We ran r2SCAN on NiScEr in No. 141 (remark: 4f levels left out) and found that its theoretical VBM–CBM gap is 0.00 eV.